DFT results

1. InGaZnO4 (amorphous, quench rate = 3 K/ps), Ga atom (bonded to 4 O; 2.43 Å from the defect) at interstitial H (charge -1; as a hydroxyl; nearest metals Ga at 2.4 Å, In at 2.5 Å, Zn at 2.6 Å, In at 2.6 Å and Ga at 3.5 Å): DFT (r2SCAN) (remark: not checked against measurements; a learned potential made the glass; metals trap two of the electrons, and in HSE06 such forms are almost never as stable as charge +1; includes a lasting rearrangement of the glass; without the cell's charged background, about 0.2 eV higher per unit of positive charge; with the core hole its sign may differ) initial-state Ga 1s core-level binding energy shift relative to the Ga average in the defect-free film 0.58 eV, Ga 1s BE shift (initial state only, same atom, defective minus pristine) 0.58 eV